Calculated properties

r²SCAN run on V3Ru2Pt3 (Immm) (remark: metallic, and in good metals electrons carry most of the heat) finished: B/G = 2.02, P-wave velocity V_P = 5.31 km/s, transverse speed of sound = 2.90 km/s, mean sound speed = 3.23 km/s, θ_D = 398 K, minimum lattice thermal conductivity = 1.1 W/(m K)
r²SCAN run on RbBe4(BO3)3 (Pnma) finished: m*_DOS (electrons) = 0.58 m_e, N_c at 300 K = 1.1e+19 cm^-3, energy distance from the lowest conduction band to the next = 0.55 eV, hole mass = 7.6 m_e, effective hole mass for density of states calculations = 8.7 m_e, N_V (300 K) = 6.5e+20 cm^-3
GW (G0W0@r²SCAN) run on LaY3(BO3)4 (R32) finished: VBM quasiparticle weight Z = 0.79, quasiparticle renormalization factor Z at the CBM = 0.85
r²SCAN+rVV10 run on Cs3RbNp2Te6 (C2/m) finished: splitting between the top valence band and the next same-spin band = 0.08 eV
r²SCAN run on ThReB4 (Cmmm) finished: CIE L* = 70, a* = 2, colour coordinate b* = -1, CIELAB chroma C* = 2
r²SCAN run on ThAg5 (F-43m) finished: atomic volume = 20.0 Å3/atom
r²SCAN+rVV10 run on C10H10MnN4O10 (P21/c) finished: enthalpy of formation = -0.75 eV/atom
r²SCAN run on ScZr2Rh5 (Pbam) finished: plasma energy = 3.25 eV, r.m.s. Fermi speed = 3.19 ×10⁵ m/s, ρλ = 16.6 ×10⁻¹⁶ Ω m², smallest intraband plasma frequency = 2.33 eV, Drude plasma energy (maximum over directions) = 3.75 eV, ρλ product along the best axis = 13.6 ×10⁻¹⁶ Ω m²
r²SCAN+U run on FeScF6 (R-3) finished: C11 = 50.6 GPa, C12 = -27.7 GPa, C13 = 15.9 GPa, C33 = 82.1 GPa, C44 = 44.1 GPa, C14 = -22.2 GPa
r²SCAN run on Rh3In3Ga (R-3m) finished: C11 = 233 GPa, C12 = 115 GPa, C13 = 96.7 GPa, C33 = 242 GPa, C44 = 39.7 GPa, C14 = 27.1 GPa
r²SCAN run on Ta2Nb4W (P-1) finished: optical absorption per unit volume of a small spherical particle in water between 400 and 700 nm = 13 μm²/μm³, optical absorption per unit volume of a small spherical particle in water between 700 and 1350 nm = 4.9 μm²/μm³
r²SCAN run on Pd8BiTe2 (C2/m) finished: real part of the dielectric constant at a wavelength of 633 nm = -4.9, ε″(633 nm) = 18
r²SCAN run on MnCu6Ge2 (C2/m) finished: magnitude of e²qQ/h at the Ge site = 40.6 MHz, highest pure quadrupole resonance frequency of germanium = 6.76 MHz
r²SCAN run on ZrS2 (C2/m) finished: mean Bader effective charge Q_B of Zr = 2.21 e, mean Bader effective charge Q_B of S = -1.11 e
r²SCAN run on Ta2FeNi9 (P4/mmm) finished: site-projected magnetic moment of Fe = 3.28 μ_B
r²SCAN run on MgPt2O6 (P-31m) finished: platinum 5d occupation number per atom = 7.4, centroid of the occupied Pt 5d PDOS (E_F = 0) = -4.47 eV, oxygen 2p occupation number per atom = 4.9, centroid of the occupied O 2p PDOS (E_F = 0) = -3.71 eV